Calculated properties

Formula & Symmetry & Theory & Volume per atom [Å³/atom] \\
\hline
LiZrAlC2 & P2/m & r2SCAN & 11.3 \\